Simulation summary

[r²SCAN with semicore states] amorphous Ga-Zn oxide (Ga:Zn = 1:2), Zn atom (bonded to 5 O at 1.95 to 2.12 Å), defect-free, quenched sample 6 (remark: such values missed their lab check; a learned potential made the glass): quadrupole coupling C_Q of ⁶⁷Zn = -22.6 MHz
[LAK on r²SCAN geometries] gallium zinc oxide (amorphous, 1 Ga per 5 Zn), Zn atom (bonded to 4 O; 3.99 Å from the defect) at an O vacancy holding one H (charge -1; as H on metal; the missing O was bonded to 4 Zn; nearest metals Zn at 1.6 Å, Zn at 1.8 Å, Zn at 2.1 Å, Zn at 2.3 Å and Zn at 3.1 Å) (remark: such values missed their lab check; a learned potential made the glass; it may ionize in a larger cell; metals trap two of the electrons, and in HSE06 such forms are almost never as stable as charge +1): quadrupole coupling C_Q of ⁶⁷Zn = -21.1 MHz
[HSE06 on r²SCAN geometries] indium zinc oxide (amorphous, 1 In per 2 Zn), Zn atom (bonded to 5 O; 2.53 Å from the defect) at interstitial H (charge +1; as a hydroxyl; nearest metals Zn at 2.4 Å, Zn at 2.5 Å, Zn at 2.6 Å, Zn at 2.7 Å and In at 2.7 Å) (remark: such values missed their lab check; a learned potential made the glass): quadrupole coupling C_Q of ⁶⁷Zn = 22.8 MHz